Simulation summary

Task: estimate the HSE06+D3(BJ) result for ordered InTe0.5Se0.5 (Cm).
Answer: calculated largest spacing between adjacent energy levels near the Fermi level 1.214 eV and calculated energy gap between occupied and unoccupied states 1.214 eV